[r2SCAN shifted to the HSE06 gap] BaAg2F6 (space group C2/c, no. 15): lowest photon energy with direct absorption coefficient α_dir ≥ 1 μm⁻¹ = 3.11 eV, calculated blueshift of the absorption onset from the bandgap = 0.05 eV, lowest photon energy with direct absorption coefficient α_dir ≥ 10 μm⁻¹ = 3.11 eV, optical absorption coefficient for vertical transitions at a wavelength of 589 nm = 0.00 per μm, theoretical maximum power conversion efficiency of a 0.5 μm thick solar cell from direct absorption = 1.8 %
[r2SCAN] FeMoTe2 (space group P3m1) (remark: With all its spins parallel, the crystal lies 33 meV per spin above this order in r2SCAN+rVV10, which is far less than in the model. So its spins don't follow the model, and none of these values can be relied on): paramagnetic Curie–Weiss temperature = -622 K
[r2SCAN shifted to the HSE06 gap] Cs3BiSb2O6 (space group P-3m1, no. 164): static index of refraction (electronic only) = 2.07, electronic part of the relative permittivity (ε_el) = 4.27, n at 589 nm = 2.22, Δn(λ → ∞) = 0.099, double refraction for 589 nm light = 0.169, lowest photon energy with direct absorption coefficient α_dir ≥ 1 μm⁻¹ = 2.33 eV
[r2SCAN] WMnNi2 (space group I4/mmm, no. 139): stiffness coefficient c11 = 275 GPa, stiffness coefficient c12 = 193 GPa, stiffness coefficient c13 = 169 GPa, stiffness coefficient c33 = 376 GPa, stiffness coefficient c44 = 154 GPa, stiffness coefficient c66 = 156 GPa